an O vacancy with added H near the interface of amorphous HfO2 on amorphous Al2O3, 5.0 Å into the amorphous Al2O3 from interface 1; DFT-HSE06 (remark: one site in one model; not checked against measurements); binding energy relative to interstitial H 4.6 Å into amorphous Al2O3, bound positive, Fermi level at the amorphous HfO2 conduction band edge: -0.08 eV